First-principles data

Within RPBE + Boltzmann transport, C49 HfSi<sub>2</sub> (remark: the same calculation in r2SCAN missed its lab check) is found to have a ρ<sub>a</sub>(373 K), phonon-limited of 20.3 uOhm cm, a ρ<sub>b</sub>(373 K), phonon-limited of 53.5 uOhm cm, a ρ<sub>ph</sub> along the c axis at 373 K of 17.3 uOhm cm and an orientationally averaged phonon-limited resistivity at 373 K of 23.8 uOhm cm. a lone P ad-atom directly on TiN(100), with no layer in between was studied in rev-vdW-DF2 (remark: not checked against measurements), where its adsorption energy referenced to the isolated gas-phase atom (negative if bound) equals -3.747 eV. Within LAK on r2SCAN geometries, a Zn atom (bonded to 5 O; 3.39 Å from the defect) at interstitial H (charge -1; as a hydroxyl; nearest metals Zn at 2.5 Å, Zn at 2.6 Å, In at 2.7 Å, In at 2.9 Å and Zn at 2.9 Å) in amorphous oxide with a metal composition of In:Ga:Zn = 2:1:3 (remark: such values missed their lab check; a learned potential made the glass; it may ionize in a larger cell; metals trap two of the electrons, and in HSE06 such forms are almost never as stable as charge +1) is found to have a ⁶⁷Zn quadrupolar coupling constant C_Q of -28.1 MHz. N on O's site in amorphous InGaZnO4 of low density (5.53 g/cm³) (at an O site originally bonded to Zn at 2.07 Å, In at 2.09 Å, In at 2.15 Å, Zn at 2.17 Å, Fermi level at the conduction band minimum, against ½N2 and ½O2) was studied in HSE06 (relaxed in HSE06) (remark: a learned potential made the glass; not checked against measurements, and a related check on crystals missed; one site in one model), where its charged-state formation energy (q = +1) equals 5.78 eV, its charged-state formation energy (q = 0) equals 4.49 eV and its charged-state formation energy (q = -1) equals 3.97 eV. Within r²SCAN, Hf<sub>0.5</sub>Zr<sub>0.5</sub>O<sub>2</sub> in the polar orthorhombic Pca2_1 structure doped with Sn at 6.25% of cation sites and containing uncompensated O vacancies at 1.56% of O sites (unstressed, a single quasi-random Hf<sub>15</sub>Zr<sub>15</sub>Sn<sub>2</sub>O<sub>63</sub> supercell, uniform P reversal in which polar and spacer layers trade places) (remark: not checked against measurements; another path to the same state is lower) is found to have a barrier height for polarization switching of 58.2 meV per formula unit. An H atom (neighbours In at 1.87 Å (which has 5 O), In at 2.14 Å (4 O); nearest O at 2.56 and 2.77 Å) at an O vacancy holding one H (charge 0; as H on metal; the missing O was bonded to 3 In; nearest metals In at 2.1 Å, In at 2.1 Å, In at 3.1 Å, In at 3.7 Å and Ga at 3.7 Å) in amorphous oxide with a metal composition of In:Ga:Zn = 10:1:1 was studied in HSE06 on r2SCAN geometries (remark: not checked against measurements; a learned potential made the glass; it may ionize in a larger cell; this form is never the stable one in HSE06), where its isotropic ¹H HFCC equals 8.9 MHz, its ¹H HFCC (smallest-magnitude principal component) equals 8.1 MHz, its second-strongest principal hyperfine coupling to the hydrogen-1 nucleus equals 8.4 MHz and its strongest principal hyperfine coupling to the hydrogen-1 nucleus equals 10.0 MHz. cubic rocksalt (B1) Ga<sub>0.75</sub>Sc<sub>0.25</sub>N with 8.33% lanthanum substitution on the cation sublattice (stress-free, Ga<sub>32</sub>Sc<sub>12</sub>La<sub>4</sub>N<sub>48</sub> SQS supercell, one configuration) was studied in r2SCAN+rVV10, where its mean Bader net atomic charge on gallium equals 1.63 e, its mean Bader net atomic charge on scandium equals 1.91 e, its mean Bader net atomic charge on lanthanum equals 1.84 e and its mean Bader net atomic charge on nitrogen equals -1.72 e. the gas-phase dissociation Si(iBu)F2 → SiF2 + iBu was studied in r2SCAN-D4//ωB97X-D3(BJ) (remark: not checked against measurements), where its bond dissociation energy (BDE) at 0 K equals 1.78 eV. Within r2SCAN+rVV10, the removal of one surface atom as GeO(g) on Si0.5Ge0.5(100)-(2×1), with one Cl on each dimer atom, after adsorbing 6.5 O per nm² (1.23 nm² cell) (remark: not checked against measurements; a rebuilt layer, which a real surface needn't reach; an upper bound; one random arrangement of the alloy) is found to have a removal energy at the easiest site found, with any ligands taken from the surface of 2.47 eV. AlNi (Pm-3m, #221) (under uniaxial tension along [111], all other stress components relaxed) was studied in r²SCAN (remark: past the first instability in r2SCAN), where its true axial stress σ<sub>t</sub> under 15% tensile strain equals 24.1 GPa, its true axial stress σ<sub>t</sub> under 17.5% tensile strain equals 25.0 GPa, its true axial stress σ<sub>t</sub> under 20% tensile strain equals 25.5 GPa, its true axial stress σ<sub>t</sub> under 22.5% tensile strain equals 25.8 GPa, its true axial stress σ<sub>t</sub> under 25% tensile strain equals 25.9 GPa and its true axial stress σ<sub>t</sub> under 27.5% tensile strain equals 25.7 GPa. the gas-phase reaction Al(CH<sub>3</sub>)<sub>3</sub> + HI → Al(CH<sub>3</sub>)<sub>2</sub>I + CH<sub>4</sub> was studied in transition-state theory with Eckart tunneling on PW6B95-D3(BJ)//ωB97X-D3(BJ) (remark: the same calculation in ωB97M-V missed its lab check on rates), where its decadic logarithm of the reaction rate constant in cm³ per molecule per second at 100 °C in the high-pressure limit equals -13.4, its decadic logarithm of the reaction rate constant in cm³ per molecule per second at 200 °C in the high-pressure limit equals -13.3, its decadic logarithm of the reaction rate constant in cm³ per molecule per second at 300 °C in the high-pressure limit equals -13.2 and its decadic logarithm of the reaction rate constant in cm³ per molecule per second at 400 °C in the high-pressure limit equals -13.0. The band of the torsion of OH bonded to Hf (mixed with the bend of OH bonded to Hf; 2 modes per cell) at the reacting site after the step Mo(CO)6 → Mo(CO)5* + CO on hydroxylated m-HfO<sub>2</sub>(-111) with 2.3 terminal and 2.3 bridging OH groups per nm² (cell area 1.3 nm²) was studied in r2SCAN+rVV10 (remark: not checked against measurements; the product may have lower forms; less sure, as it couples to atoms that were held), where its infrared intensity I<sub>⊥</sub> (per cell, field perpendicular to the surface plane) equals 44 km/mol. the gas-phase dissociative electron attachment e⁻ + SnMe3(SMe) → SnMe3 + SMe⁻ was studied in B2GP-PLYP-D3(BJ)//ωB97X-D3(BJ) (remark: not checked against measurements), where its thermochemical reaction threshold ΔE(0 K) equals 1.37 eV. Within ωB97M-V/SMD//B3LYP-D4 with no outer waters, [Sn(NO<sub>3</sub>)(OH)<sub>3</sub>(H<sub>2</sub>O)<sub>2</sub>] in aqueous solution (octahedral, singlet, ligand bound by 1 O; ligand, in any protonation state: nitrate) is found to have a Wiberg bond index between Sn and the ligand O atom of 0.35, a minimum Sn–OH Wiberg bond order of 0.63, a max Wiberg BO for Sn–hydroxo bonds of 0.65, a min. Sn–O(aqua) Wiberg bond order (WBO) of 0.29 and a maximum tin–water bond order (Wiberg) of 0.30. the gas-phase dissociative electron attachment e⁻ + SiH2(thf) → SiH(thf) + H⁻ (thf: tetrahydrofuran) was studied in r2SCAN-D4//ωB97X-D3(BJ) (remark: not checked against measurements), where its thermochemical reaction threshold ΔE(0 K) equals 2.48 eV. Ni/Si-terminated NiSi(111) with adsorbed SiClF<sub>3</sub> was studied in RPBE//rev-vdW-DF2 (remark: the same calculation in rev-vdW-DF2 missed its lab check), where its E<sub>ad</sub> (negative = bound) equals 0.14 eV and its formation energy (gas-phase reference states: HF, SiH<sub>4</sub>, HCl, H<sub>2</sub>) equals -4.02 eV.